Simulation summary

We ran r²SCAN+rVV10 on Rb2LiInAs2 (space group Ibam) and found that its computed E_g (direct) is 1.27 eV.

When Tl2PbGe2S6 (space group C2/c) is calculated with r²SCAN+rVV10, the computed E_g (direct) is 2.10 eV and the computed band-gap energy (incl. SOC) is 1.92 eV.

We ran HSE06 hybrid DFT on La2NTe (space group Cccm) and found that its computed E_g (direct) is 0.63 eV.

When PbAlOsO6 (space group P312) is calculated with HSE06 hybrid DFT, the computed E_g (direct) is 0.89 eV.

When ZnCrSiO5 (space group P-1) is calculated with r²SCAN+U, the computed E_g (direct) is 0.44 eV.

We ran HSE06 hybrid DFT on C20H13Br2P (space group P-1) and found that its computed E_g (direct) is 3.79 eV and its computed band-gap energy (incl. SOC) is 3.75 eV.

When CuSbTe (space group Pnma) is calculated with HSE06 hybrid DFT, the computed E_g (direct) is 0.53 eV, the computed band-gap energy (incl. SOC) is 0.08 eV and the computed direct gap E_g,dir with spin-orbit coupling included is 0.26 eV.

We ran r²SCAN+U on FeTiO3 (space group Cmcm) and found that its computed E_g (direct) is 1.98 eV.

When zirconium pyroarsenate (space group C2/c) is calculated with HSE06 hybrid DFT, the computed E_g (direct) is 6.10 eV and the computed band-gap energy (incl. SOC) is 6.01 eV.

When Na2HfTe3O12 (space group R-3m) is calculated with HSE06 hybrid DFT, the computed E_g (direct) is 3.86 eV, the computed band-gap energy (incl. SOC) is 3.48 eV and the computed direct gap E_g,dir with spin-orbit coupling included is 3.87 eV.

When NaCrGeSe3 (space group P21/m) is calculated with r²SCAN+rVV10, the computed E_g (direct) is 1.04 eV.

When K3TbGe3O8(OH)2 (space group Pnma) is calculated with r2SCAN meta-GGA (remark: 4f levels left out), the computed E_g (direct) is 4.51 eV.

We ran r²SCAN+rVV10 on Cs3NaU3S8 (space group R-3m) and found that its computed E_g (direct) is 0.58 eV and its computed band-gap energy (incl. SOC) is 0.41 eV.

When Ba2CaCuGa2F14 (space group C2/c) is calculated with HSE06 hybrid DFT, the computed E_g (direct) is 5.21 eV.

We ran HSE06 hybrid DFT on Fr2PdS2 (space group Immm) and found that its computed E_g (direct) is 2.62 eV, its computed band-gap energy (incl. SOC) is 2.06 eV and its computed direct gap E_g,dir with spin-orbit coupling included is 2.61 eV.

When Gd2SiO4Te (space group Pbcm) is calculated with HSE06 hybrid DFT, the computed E_g (direct) is 2.82 eV and the computed band-gap energy (incl. SOC) is 2.58 eV.